| crystal | symmetry | case | theory | result |
|---|---|---|---|---|
| cubic InCa3O(100) | Pm-3m | sites: 1 | RPA, on RPBE's structures | adsorption energy ΔE_ads of H at the random-phase approximation (RPA) level -0.72 eV |
| SD-Li2PO2N | - | - | HSE06+D3 | net spin moment 0.00 Bohr magnetons per atom |